Computed values

| compound | system | method | remark | result |
|---|---|---|---|---|
| a free-standing (110) film of 10 cation layers cut from polar orthorhombic (Pca21) HfO2 | polar axis c, bare | one-shot HSE06 on r2SCAN+rVV10 orbitals and geometries | this method missed its lab check; the k-mesh can miss a band edge | ionisation potential from the bulk valence band maximum averaged over the two faces 7.00 eV |
| m-Hf0.5Zr0.5O2 (001) slab in vacuum (P21/c, 4 cation layers) | 27 Å² in-plane cell with alternate Hf and Zr layers, 2 O replaced by 2 × 2 F at each of the two surfaces | one-shot HSE06 on r2SCAN+rVV10 orbitals and geometries | not checked against measurements; the k-mesh can miss a band edge | E_vac − E_VBM at the surface with the higher E_vac 10.40 eV; ionisation energy on the lower-vacuum-level side 10.36 eV; electron affinity (E_vac − E_C), higher-E_vac face 4.65 eV; electron affinity (EA) on the lower-vacuum-level side 4.60 eV; computed band gap (counting any surface states) 5.75 eV |
| m-ZrO2 (-111) slab in vacuum (P21/c, 5 cation layers) | uncovered surfaces | r2SCAN+rVV10 | the same calculation in HSE06 missed its lab check; the k-mesh can miss a band edge | ionisation potential from the bulk valence band maximum averaged over the two faces 7.16 eV |